According to transition-state theory on optB88-vdW//r2SCAN+rVV10, the reaction C4H7O2* → C3H7* + CO2 at a full inhibitor layer of butanoic acid (bound by nPrCOOH → C4H7O2* + ½ H2; 6.1 per nm²) on bare Cu(111) surface (1.48 nm² cell) (remark: r2SCAN+rVV10 missed its lab check on layers' densities and losses; faster ways of decomposing weren't searched; with estimated vibrations) has a log₁₀ of the net reaction rate per surface site (s⁻¹) at 150 °C, side reactions ignored of -19.8, a log₁₀ of the net reaction rate per surface site (s⁻¹) at 250 °C, side reactions ignored of -13.5, a log₁₀ of the net reaction rate per surface site (s⁻¹) at 350 °C, side reactions ignored of -9.2 and a log₁₀ of the net reaction rate per surface site (s⁻¹) at 450 °C, side reactions ignored of -6.1. At the transition-state theory on optB88-vdW//r2SCAN+rVV10 level, the reaction [C4H9S]* + Y(MeCp)3 → MeCp* + [C4H9S]Y(MeCp)2 (Y(MeCp)3 = tris(methylcyclopentadienyl)yttrium) at a full inhibitor layer of butanethiol (bound by BuSH → C4H9S* + ½ H2; 5.6 per nm²) on clean (100) surface of TiN (1.78 nm² cell, gas at 10 Pa) (remark: not checked against measurements; an inhibitor lifts off the surface, over an unknown barrier; from a constrained structure, not a true saddle; its electronic state is in doubt; the final products' energy is unknown; the reference layer relaxed to a lower form; with estimated vibrations) shows a log₁₀ of the net reaction rate per surface site (s⁻¹) at 150 °C, side reactions ignored of -52.4, a log₁₀ of the net reaction rate per surface site (s⁻¹) at 250 °C, side reactions ignored of -42.6 and a log₁₀ of the net reaction rate per surface site (s⁻¹) at 350 °C, side reactions ignored of -35.9. According to transition-state theory on HSE06-D3(BJ)//r2SCAN+rVV10, the reaction Hf(OiPr)4 → Hf(OiPr)3* + OiPr* (Hf(OiPr)4 = tetraisopropoxohafnium) on amorphous HfO2 with 6.7 OH per nm² (2.39 nm² cell, gas at 10 Pa) (remark: r2SCAN+rVV10 missed its lab check on sticking probabilities; one patch of a glass that a learned potential made; other bonds change too; the product can fall back, so it assumes a further step that takes 1 s; the saddle may be that of another motion; with estimated vibrations) has a log₁₀ of the net reaction rate per surface site (s⁻¹) at 150 °C, side reactions ignored of -6.6, a log₁₀ of the net reaction rate per surface site (s⁻¹) at 250 °C, side reactions ignored of -5.3, a log₁₀ of the net reaction rate per surface site (s⁻¹) at 350 °C, side reactions ignored of -4.5 and a log₁₀ of the net reaction rate per surface site (s⁻¹) at 450 °C, side reactions ignored of -3.9. According to transition-state theory on r2SCAN+rVV10, the reaction Ru(tmm)(CO)3 → Ru(tmm)(CO)2* + CO (Ru(tmm)(CO)3 = tricarbonyl(trimethylenemethane)ruthenium) at a full inhibitor layer of octylphosphonic acid (bound by OctPO3H2 + OH* → PC8H18O3* + H2O; 4.1 per nm²), less one molecule per cell, on OH-terminated amorphous SiO₂ (4.1 OH nm⁻²) (1.45 nm² cell, gas at 10 Pa) (remark: not checked against measurements; a higher saddle may lie on the way; from a constrained structure, not a true saddle; one patch of a glass that a learned potential made; the reference layer relaxed to a lower form; the separated products may be too high; the slab has a lower form; with estimated vibrations) has a log₁₀ of the net reaction rate per surface site (s⁻¹) at 150 °C, side reactions ignored of -23.8, a log₁₀ of the net reaction rate per surface site (s⁻¹) at 250 °C, side reactions ignored of -19.6 and a log₁₀ of the net reaction rate per surface site (s⁻¹) at 350 °C, side reactions ignored of -16.7.